Computed values

Crystal  Symmetry  Functional  Remark  E_f [eV per atom]
Cu2 Mg1 Te2  R-3m  DFT-r2SCAN  -  -0.41
La2 Sc1 Si2  Immm  DFT-HSE06  -  -0.75
Cd1 Pd6 V3 Zn2  Cmmm  DFT-r2SCAN  -  -0.33
Ta2HfW5  P-4m2  revTPSS  -  -0.02
ordered Cd0.2Zn0.8Se  R3m  DFT-PBEsol  -  -0.63
ordered HfS0.5Se1.5  P-3m1  rVV10  -  -1.38
Br1 C2 N1 O1  P-1  SevenNet-0+D3(BJ) (machine-learned potential)  doubtful: it relaxed to a cell whose proportions differ from the given one's by over 8%  -0.08
HfMo3C4  Cmmm  r2SCAN+D3(BJ)  -  -0.23